DFT results

vacancy-compensated Gd-doped Pca2₁ Hf0.5Zr0.5O2, Gd on 6.25% of cation sites and vacancies on 1.56% of O sites, clamped to the polar phase's (001) plane at +1% biaxial strain, in its own lowest orientation, one quasi-random Hf15Zr15Gd2O63 cell / r²SCAN+rVV10 (remark: not checked against measurements) / shortest edge of the pseudocubic cell 5.034 Å / middle edge of the pseudocubic cell 5.108 Å / longest edge of the pseudocubic cell 5.321 Å